{"compound": "gaseous ReO3Br⁻", "system": "doublet, anion of: bromotrioxorhenium", "method": "ωB97X-D3(BJ)", "most positive spin population of an individual oxygen atom from Hirshfeld analysis": 0.33, "Hirshfeld spin on Br": 0.07}
{"compound": "gaseous TeO2F", "system": "name: fluorodioxotellurium", "method": "ωB97X-D3(BJ)", "most positive spin population of an individual oxygen atom from Hirshfeld analysis": 0.90, "Hirshfeld spin on F": 0.00}
{"compound": "gaseous ReO3F⁺", "system": "doublet, cation of: fluorotrioxorhenium", "method": "ωB97X-D3(BJ)", "most positive spin population of an individual oxygen atom from Hirshfeld analysis": 0.88, "Hirshfeld spin on F": -0.01}
{"compound": "gaseous OsO3F", "system": "name: fluorotrioxoosmium", "method": "ωB97X-D3(BJ)", "most positive spin population of an individual oxygen atom from Hirshfeld analysis": 0.45, "Hirshfeld spin on F": 0.05}
{"compound": "gaseous SeO2F2⁺", "system": "doublet, cation of: difluorodioxoselenium", "method": "ωB97X-D3(BJ)", "most positive spin population of an individual oxygen atom from Hirshfeld analysis": 0.89, "integrated spin density on each F atom (Hirshfeld partitioning)": 0.00}